Gd5In (P4/mmm) was studied in SevenNet-0 (machine-learned potential), where its bulk modulus equals 39 GPa. intermetallic TiZnAl (P-6m2) was studied in HSEsol, where its bulk modulus equals 125 GPa. Within DFT (r2SCAN), Ga3P2Sb (Imm2) is found to have a bulk modulus of 74 GPa. Within DFT (PBEsol), RuCo2NiSi8 (ruthenium cobalt nickel silicide) (P4/mmm) is found to have a bulk modulus of 186 GPa. Au3VTe4 (gold vanadium telluride) (P-43m) was studied in vdW-DF, where its bulk modulus equals 29 GPa. BaSrCl4 (barium strontium chloride) (R-3m) was studied in rev-vdW-DF2, where its bulk modulus equals 34 GPa. Within PET-OMAD-S (machine-learned potential), In7P2As4Sb (R3m) is found to have a bulk modulus of 54 GPa. Within MACE-MPA-0 (machine-learned potential), intermetallic RuNi2Ga3 (P4/mmm) is found to have a bulk modulus of 165 GPa. Within DFT (PBEsol), intermetallic Ni2Ga2Sn (P-3m1) is found to have a bulk modulus of 120 GPa. Within DFT (PBEsol), Cs3NaTe (cesium sodium telluride) (Pm-3m) is found to have a bulk modulus of 6 GPa. Within DFT (PBEsol), Cu2In2STeSe2 (C2) is found to have a bulk modulus of 62 GPa. Within PET-OMat-S (machine-learned potential), CsGaAsH (P3m1) is found to have a bulk modulus of 29 GPa. Within DFT (PBEsol), CaZnSi2N4 (I-4) is found to have a bulk modulus of 161 GPa. Hf2Cu2Si2AsP (P4mm) was studied in DFT (PBEsol), where its bulk modulus equals 148 GPa. SrRhGe2Si (I4mm) was studied in SevenNet-0 (machine-learned potential), where its bulk modulus equals 90 GPa. Within DFT (r2SCAN), NiCo3Si4 (R3) is found to have a bulk modulus of 239 GPa.